Computed values

Task: estimate the transition-state theory on RPBE//r2SCAN+rVV10 result for the etch step (*Si)2(*SiH)SnF + HF(g) + H2O(g) → (*Si)2SnF2 + *SiH2 + H2O(g) (HF breaking the Sn-Si dimer bond, with H2O as the proton's relay; Sn in place of the reacting Si atom) on Si(100)(2×1) with two H atoms per dimer (one on each Si) (1.18 nm² cell) (remark: r2SCAN+rVV10 missed its lab check on barriers).
Answer: log₁₀ of the surface reaction rate constant k (s⁻¹) from the adsorbed state at 25 °C -12.0, log₁₀ of the surface reaction rate constant k (s⁻¹) from the adsorbed state at 250 °C -1.6 and log₁₀ of the surface reaction rate constant k (s⁻¹) from the adsorbed state at 600 °C 3.8

Task: estimate the transition-state theory on RPBE//r2SCAN+rVV10 result for the reaction Cl* + H* → HCl(g) (recombinative desorption) at neighbouring atoms of two dimers in one row (Si-Cl and Si-H) on Si(001) 2×1 surface, H-terminated away from the reaction site, with one Ge atom immediately beneath the site (2.36 nm² cell) (remark: r2SCAN+rVV10 missed its lab check on barriers; the products lie above the transition state).
Answer: lg(k/s⁻¹) at 400 °C -6.1, lg(k/s⁻¹) at 600 °C -1.5, lg(k/s⁻¹) at 800 °C 1.4 and lg(k/s⁻¹) at 1000 °C 3.4

Task: estimate the transition-state theory on r2SCAN+rVV10 result for the reaction OH* + aniline → NHPh* + H2O (surface group's replacement) on a-SiO2 with 4.1 OH/nm² (1.45 nm² cell) (remark: not checked against measurements; a higher saddle may lie on the way; one patch of a glass that a learned potential made).
Answer: log10 k (s⁻¹) for barrier crossing from the adsorbed state, 100 °C -8.2, log10 k (s⁻¹) for barrier crossing from the adsorbed state, 200 °C -3.9, log10 k (s⁻¹) for barrier crossing from the adsorbed state, 300 °C -1.2 and log10 k (s⁻¹) for barrier crossing from the adsorbed state, 400 °C 0.8